Simulation summary

When cubic GaAs(100) with an orthorhombic KNbO3(100) overlayer, lattice match 2 is calculated with r2SCAN+rVV10 with HSE06 band edges, the valence offset (film less substrate) is -3.44 eV and the conduction offset (film less substrate) is -1.45 eV.